Relaxed structures from a DFT study of an O vacancy near the interface of SiO2 on Si(111)

They can include metastable forms and reference structures, such as a clean host or a free molecule. Learned potentials proposed many of the starting structures, and made any amorphous part.

A periodic cell (H12O169Si364), relaxed in HSE06:
545
Lattice="11.5491 13.3358 0 -11.5491 13.3358 0 -0.2515 0.7446 30.4363" pbc="T T T"
Si -2.002 3.621 0.567
Si -3.964 13.551 0.639
Si -2.006 16.957 0.564
Si -0.106 0.284 0.701
Si 1.963 3.458 0.744
Si 0.03 6.899 0.722
Si 3.758 6.936 0.725
Si -5.947 10.336 0.699
Si -1.963 10.259 0.671
Si 1.849 10.28 0.733
Si 5.599 10.339 0.694
Si 7.601 13.545 0.659
Si -0.113 13.621 0.697
Si 0.025 20.24 0.738
Si 3.756 20.269 0.74
Si -1.965 23.599 0.68
Si 1.85 23.615 0.737
Si -7.77 13.735 0.785
Si 3.772 13.731 0.794
Si 1.954 16.792 0.755
Si -5.873 16.937 0.834
Si 5.676 16.936 0.836
Si -3.933 20.192 0.849
Si -3.925 6.852 0.854
Si -0.082 2.509 1.444
Si -3.959 9.169 1.352
Si 7.587 9.172 1.353
Si -9.697 12.525 1.444
Si 1.845 12.524 1.448
Si -3.901 15.803 1.406
Si -0.09 15.844 1.45
Si 7.651 15.802 1.408
Si 1.901 5.725 1.48
Si -1.932 5.804 1.489
Si -0.058 9.136 1.488
Si -7.797 9.153 1.528
Si 3.751 9.153 1.523
Si -5.882 12.526 1.515
Si -2.021 12.478 1.456
Si 5.668 12.527 1.514
Si 9.539 12.478 1.476
Si -1.94 19.141 1.486
Si 1.896 19.06 1.489
Si -0.059 22.476 1.498
Si -5.887 19.158 1.582
Si 5.665 19.156 1.584
Si -7.726 15.841 1.763
Si 3.821 15.84 1.764
Si -0.076 2.493 3.822
Si -1.961 5.801 3.843
Si 1.873 5.776 3.846
Si -0.074 9.139 3.839
Si -3.934 9.158 3.754
Si 7.614 9.159 3.755
Si -9.702 12.499 3.818
Si -2.009 12.482 3.818
Si 1.844 12.498 3.819
Si 9.544 12.48 3.832
Si -3.905 15.807 3.793
Si -0.079 15.829 3.826
Si 7.646 15.807 3.795
Si -1.966 19.137 3.842
Si -0.075 22.477 3.847
Si 3.773 9.149 3.868
Si -7.777 9.15 3.872
Si -5.863 12.498 3.867
Si 5.687 12.496 3.866
Si 1.87 19.111 3.853
Si -5.866 19.158 3.914
Si 5.685 19.157 3.915
Si -7.759 15.823 4.051
Si 3.79 15.823 4.051
Si -3.907 4.697 4.601
Si -0.055 4.695 4.649
Si -2.014 8.04 4.595
Si 1.85 8.015 4.614
Si -5.836 8.059 4.634
Si 5.712 8.059 4.635
Si -7.791 11.381 4.641
Si -3.929 11.364 4.603
Si -0.078 11.372 4.604
Si 3.759 11.38 4.638
Si 7.62 11.362 4.607
Si -1.994 14.702 4.613
Si 9.558 14.704 4.615
Si -3.909 18.033 4.602
Si -2.016 21.376 4.597
Si 1.849 21.351 4.617
Si -0.074 24.709 4.611
Si 3.778 4.721 4.729
Si -9.724 14.699 4.666
Si -5.806 14.702 4.68
Si 1.825 14.699 4.666
Si 5.744 14.701 4.679
Si -0.06 18.031 4.652
Si 3.779 18.057 4.729
Si -3.91 4.705 6.961
Si -0.063 4.7 6.998
Si -2.006 8.038 6.967
Si 1.853 8.025 6.968
Si -5.838 8.052 6.989
Si 5.711 8.051 6.991
Si -7.785 11.374 7.001
Si -3.921 11.362 6.967
Si -0.078 11.369 6.966
Si 3.768 11.373 6.999
Si 7.627 11.358 6.971
Si -9.718 14.693 7.021
Si -5.824 14.696 7.022
Si -1.997 14.702 6.975
Si 1.832 14.693 7.021
Si 5.727 14.695 7.021
Si 9.552 14.702 6.976
Si -3.912 18.04 6.963
Si -0.066 18.036 7
Si -2.008 21.373 6.969
Si 1.851 21.361 6.97
Si -0.081 24.705 6.97
Si 3.779 4.713 7.055
Si 3.779 18.048 7.054
Si -0.093 0.243 7.791
Si -1.996 3.592 7.754
Si 1.85 3.587 7.794
Si -3.923 6.925 7.771
Si -0.073 6.931 7.759
Si 3.782 6.942 7.781
Si 1.838 10.246 7.755
Si -5.847 10.271 7.774
Si -1.996 10.258 7.765
Si 5.703 10.268 7.781
Si -7.771 13.597 7.791
Si -3.906 13.576 7.777
Si -0.092 13.578 7.788
Si 3.779 13.596 7.79
Si 7.643 13.573 7.776
Si -5.824 16.93 7.77
Si -1.997 16.927 7.757
Si 1.849 16.923 7.793
Si 5.726 16.929 7.765
Si -3.924 20.26 7.775
Si -0.074 20.267 7.762
Si 3.783 20.278 7.778
Si -1.998 23.591 7.771
Si 1.833 23.581 7.758
Si -1.998 3.596 10.102
Si 1.851 3.589 10.139
Si -3.925 6.929 10.136
Si -0.063 6.931 10.118
Si 3.782 6.928 10.127
Si 1.835 10.235 10.113
Si -5.846 10.268 10.13
Si -1.994 10.262 10.131
Si 5.706 10.262 10.141
Si -3.917 13.577 10.127
Si -0.097 13.576 10.144
Si 7.632 13.571 10.126
Si 11.449 13.575 10.148
Si -5.819 16.928 10.114
Si -1.998 16.933 10.107
Si 1.852 16.925 10.138
Si 5.731 16.926 10.107
Si -3.926 20.263 10.141
Si -0.064 20.266 10.121
Si 3.781 20.265 10.122
Si -1.998 23.593 10.14
Si 1.821 23.57 10.114
Si -7.774 13.596 10.156
Si 3.778 13.595 10.155
Si -0.089 2.477 10.887
Si -1.985 5.823 10.885
Si 1.863 5.813 10.913
Si -0.086 9.137 10.947
Si 3.773 9.147 10.897
Si -7.784 9.153 10.877
Si -3.916 9.16 10.915
Si -9.713 12.453 10.887
Si -5.84 12.483 10.935
Si 1.84 12.453 10.885
Si 5.709 12.479 10.94
Si -7.748 15.845 10.895
Si -3.903 15.8 10.897
Si -0.087 15.813 10.887
Si 3.803 15.845 10.892
Si 7.647 15.795 10.887
Si -5.855 19.139 10.918
Si 1.864 19.15 10.913
Si 5.694 19.138 10.909
Si -1.985 19.161 10.89
Si -3.915 22.489 10.934
Si -2.019 12.473 10.961
Si 9.528 12.469 10.966
Si -0.096 22.467 10.964
Si -0.085 2.478 13.227
Si -1.97 5.827 13.232
Si 3.773 9.137 13.242
Si -9.724 12.434 13.23
Si 1.83 12.436 13.229
Si -3.889 15.799 13.246
Si -0.081 15.815 13.228
Si 7.659 15.79 13.233
Si -7.735 15.87 13.241
Si 3.818 15.872 13.238
Si -1.969 19.165 13.237
Si 3.758 22.485 13.214
Si 1.873 5.811 13.274
Si -0.101 9.127 13.324
Si -3.913 9.164 13.275
Si -5.844 12.486 13.299
Si -2.045 12.482 13.333
Si 5.705 12.479 13.305
Si 9.501 12.476 13.339
Si -5.861 19.124 13.277
Si 1.876 19.149 13.273
Si 5.686 19.125 13.267
Si -3.91 22.485 13.3
Si -0.117 22.451 13.349
Si -9.666 14.697 13.838
Si 1.888 14.699 13.838
Si -5.857 8.039 13.938
Si -3.883 18.035 13.948
Si 7.662 18.024 13.931
Si -0.057 4.696 14.02
Si 5.707 8.023 13.993
Si 3.767 11.349 14.025
Si -7.78 11.354 14.016
Si -5.832 14.736 14.032
Si 5.717 14.731 14.027
Si -0.054 18.033 14.018
Si -2.04 8.009 14.13
Si 1.865 8.028 14.056
Si -0.119 11.367 14.068
Si -1.976 14.719 14.112
Si 9.571 14.715 14.111
Si 1.864 21.367 14.053
Si -0.122 24.696 14.075
Si 7.588 11.344 14.192
Si -3.958 11.353 14.181
Si -7.784 18.059 14.183
Si 3.769 18.06 14.18
Si -2.053 21.324 14.187
Si -9.631 14.666 16.119
Si 1.93 14.673 16.12
Si 7.684 17.988 16.244
Si -5.868 8.039 16.25
Si 5.705 7.991 16.32
Si -3.874 18.018 16.262
Si -0.028 4.703 16.366
Si 1.859 8.033 16.409
Si -7.811 11.337 16.358
Si 3.736 11.329 16.368
Si -0.179 11.363 16.425
Si -5.84 14.74 16.378
Si 5.713 14.74 16.372
Si -0.022 18.04 16.362
Si 1.863 21.373 16.404
Si -0.19 24.678 16.431
Si -2.085 7.946 16.524
Si -1.948 14.747 16.5
Si 9.599 14.737 16.499
Si -4.002 11.335 16.598
Si 7.54 11.319 16.611
Si -7.79 18.064 16.626
Si 3.767 18.073 16.624
Si -2.133 21.224 16.607
Si -7.758 13.573 17.025
Si 3.798 13.57 17.028
Si 1.809 3.44 17.143
Si -4.111 6.787 17.144
Si 1.76 10.272 17.095
Si -11.492 13.61 17.061
Si 0.065 13.626 17.058
Si 1.816 16.783 17.141
Si -5.753 16.978 17.14
Si 1.768 23.614 17.092
Si -1.94 3.672 17.232
Si -0.056 6.918 17.166
Si -3.935 13.644 17.173
Si 7.612 13.633 17.17
Si -1.941 17.02 17.227
Si 5.792 16.976 17.154
Si -0.047 20.249 17.179
Si 3.831 7.052 17.311
Si 5.555 10.135 17.275
Si -5.983 10.154 17.258
Si -2.063 10.166 17.304
Si 3.843 20.395 17.305
Si -2.077 23.471 17.322
Si -4.172 20.057 17.378
H -7.818 13.599 18.504
H 3.739 13.607 18.507
O -11.019 13.795 18.639
O 0.536 13.803 18.637
O 1.529 2.987 18.722
O -4.652 6.473 18.695
O 1.649 10.3 18.727
O 1.524 16.336 18.72
O -5.386 17.289 18.736
O 1.686 23.677 18.724
O -4.102 13.87 18.798
O 7.45 13.861 18.794
O 6.125 17.221 18.761
O -1.826 3.908 18.869
O 4.161 7.456 18.907
O -6.267 9.851 18.874
O 5.239 9.867 18.894
O -1.801 17.252 18.866
O 4.135 20.801 18.903
O -2.007 9.964 18.951
O -2.01 23.299 18.971
Si -4.944 18.706 19.431
Si 0.168 6.814 19.493
Si -10.351 14.963 19.54
Si 1.192 14.977 19.539
Si 0.323 20.148 19.489
Si 6.552 18.519 19.642
Si -6.979 8.741 19.845
H 1.455 19.241 19.783
H 1.22 5.838 19.855
Si 4.541 8.744 19.86
O -1.283 6.259 20.048
O 0.604 8.276 20.101
Si 1.613 9.553 20.148
O -3.567 11.688 20.099
O 7.995 11.696 20.127
O -1.052 19.526 20.133
O 0.686 21.632 20.083
Si 1.664 22.928 20.145
Si -2.034 4.818 20.204
Si -3.513 13.294 20.169
Si 8.04 13.303 20.172
Si -1.99 18.203 20.173
O -3.548 18.613 20.23
O -9.01 14.413 20.253
O 2.533 14.436 20.258
O -3.625 4.921 20.445
Si -2.64 10.396 20.373
O -2.006 13.805 20.375
O 9.544 13.823 20.376
Si -2.637 23.733 20.393
O 3.14 9.185 20.524
O -6.136 18.897 20.55
O 3.193 22.579 20.522
O 0.145 1.912 20.723
O 0.123 15.261 20.71
O 5.31 18.725 20.672
O -5.987 8.487 21.121
O 5.544 8.518 21.134
O -3.545 9.255 21.059
O -3.557 22.597 21.072
O 1.122 10.633 21.228
O 1.14 23.993 21.226
O -1.486 10.74 21.424
O -4.35 13.817 21.409
O 7.193 13.837 21.399
Si -0.888 14.235 21.446
O -1.472 24.053 21.439
O -1.448 4.14 21.526
Si 10.663 14.24 21.452
O -6.791 14.698 21.535
O 4.757 14.735 21.539
O -1.684 17.428 21.538
Si -8.385 14.781 21.687
Si 3.161 14.812 21.688
O -0.116 12.904 21.918
O -0.135 26.237 21.935
Si -4.819 9.156 22.049
Si -0.105 11.295 22.016
Si -0.096 24.628 22.023
Si 6.717 9.177 22.065
O -8.829 16.279 22.119
O 2.716 16.31 22.113
Si -6.281 18.91 22.168
Si 5.193 18.861 22.281
Si -5.528 14.207 22.396
Si 6.022 14.233 22.39
O 1.454 6.805 22.547
O -5.245 10.609 22.617
O 6.298 10.634 22.626
O -4.846 19.462 22.641
O 1.412 20.203 22.578
O -4.904 6.092 22.679
O 4.005 6.462 22.709
O -1.47 15.098 22.693
O 10.082 15.12 22.686
O -8.909 13.767 22.842
O 2.635 13.798 22.842
O 3.952 19.799 22.766
Si -1.099 3.362 22.88
H 0.657 7.178 22.921
Si -1.157 16.691 22.859
O -6.348 17.463 22.896
H 0.608 20.569 22.944
O 0.403 16.92 23.081
O 5.113 17.456 23.073
O 0.443 3.535 23.227
O -5.964 12.965 23.297
O 5.582 12.995 23.293
O -4.417 8.396 23.442
O -4.983 15.337 23.392
O 6.586 15.358 23.381
Si 2.005 3.406 23.501
O 0.01 10.849 23.549
Si 1.942 16.767 23.465
O -4.433 21.757 23.461
Si 2.621 6.343 23.572
Si 2.558 19.7 23.606
O 0.027 24.178 23.553
Si -5.509 11.556 23.893
Si 6.035 11.588 23.897
O 2.541 4.807 24.032
Si -4.51 6.888 24.011
O 2.439 18.161 24.045
Si -4.492 20.233 23.998
O -1.855 4.002 24.138
Si 5.979 16.624 24.147
Si -5.569 16.665 24.065
O -1.827 17.319 24.174
Si -9.29 14.044 24.399
Si 2.222 14.066 24.392
O -3.118 6.316 24.634
O -9.237 15.635 24.636
O 2.217 15.663 24.613
O -3.098 19.662 24.624
O -10.802 13.589 24.674
O 0.72 13.577 24.66
O -4.327 17.418 24.744
O -6.733 11.056 24.812
O 4.807 11.1 24.814
O 7.215 17.396 24.811
O -4.217 11.737 24.865
O 7.328 11.765 24.867
H -1.717 13.081 24.905
H 9.852 13.104 24.899
O 2.395 7.144 24.977
Si 0.721 10.586 24.962
O 2.295 10.909 24.961
O -5.723 19.951 25.035
O 2.37 20.487 25.017
Si 0.722 23.922 24.974
O 2.3 24.222 24.973
Si -2.908 4.752 25.072
Si -2.905 18.094 25.063
O 5.813 19.971 25.058
O 0.605 9.018 25.272
O -8.245 13.261 25.348
O -6.588 16.333 25.275
O 0.582 22.361 25.305
O 3.271 13.295 25.351
O 4.998 16.203 25.36
Si -8.002 11.679 25.592
Si 3.531 11.713 25.59
Si -0.456 13.048 25.639
Si -0.44 26.4 25.641
O -0.002 11.536 26.049
Si 1.488 7.926 26.064
Si 1.469 21.274 26.101
O 0.001 24.885 26.051
Si -4.004 11.964 26.456
Si 7.535 11.987 26.461
O -2.463 4.639 26.622
O -2.498 17.98 26.623
Si -5.8 19.619 26.624
Si 5.735 19.614 26.64
O -4.002 13.527 26.847
O 0.358 7.128 26.938
O -2.607 11.278 26.9
O 8.932 11.304 26.911
O 7.522 13.551 26.85
Si -6.473 16.624 26.863
Si 5.079 16.597 26.926
O -0.581 13.959 26.954
O 10.979 13.973 26.956
O -5.738 18.06 27.026
O 5.783 18.052 27.029
O 0.341 20.47 26.967
O -4.504 7.02 27.176
O 2.475 8.58 27.169
O -7.779 11.474 27.184
O 3.757 11.498 27.181
O -4.503 20.387 27.156
O 2.465 21.925 27.199
O 4.381 6.819 27.254
O -5.18 11.257 27.275
O 6.357 11.275 27.272
O 4.369 20.153 27.272
O -5.64 15.45 27.576
O -7.906 16.666 27.583
O 3.631 16.657 27.609
O 5.92 15.474 27.709
O -0.612 3.153 27.81
O -0.906 9.363 27.788
O -3.083 15.749 27.835
O 8.489 15.747 27.833
O -0.634 16.483 27.786
O -0.921 22.713 27.8
Si -2.125 3.708 27.903
Si -4.271 14.691 27.932
O -9.97 15.125 27.933
O 1.561 15.125 27.929
Si -2.144 17.043 27.897
Si 3.766 8.092 28.01
O -6.67 9.243 28.031
O 4.872 9.257 28.01
Si -6.533 10.847 28.01
Si 5.003 10.861 28.002
Si 7.299 14.694 27.967
Si -0.036 14.999 28.042
Si 3.759 21.427 28.029
Si -0.017 1.666 28.052
O -2.063 7.042 28.074
Si -0.625 7.777 28.059
Si -2.226 10.258 28.091
O -2.079 20.392 28.096
Si -0.642 21.128 28.081
Si -2.238 23.614 28.099
Si -3.558 7.615 28.3
O -3.463 9.224 28.258
Si -3.573 20.971 28.3
O -3.476 22.58 28.265
Si -8.84 15.985 28.698
Si 2.684 15.976 28.711
O -2.317 4.431 29.344
O -2.319 17.764 29.341
O -4.325 14.11 29.437
O -0.443 1.084 29.495
O 0.015 7.602 29.526
O 3.397 7.693 29.519
O -2.065 11.087 29.463
O -6.479 11.356 29.531
O 5.06 11.357 29.527
O 7.292 14.082 29.458
O -0.458 14.43 29.492
O 0.006 20.957 29.542
O 3.389 21.024 29.535
O -2.071 24.439 29.472
O 2.011 3.826 29.589
O -8.019 14.928 29.624
O 3.501 14.913 29.632
O 1.987 17.153 29.598
O -4.235 7.211 29.691
H 1.615 10.988 29.678
O -4.264 20.561 29.683
H 1.613 24.318 29.682
H -6.282 17.69 29.79
H 5.266 17.692 29.792
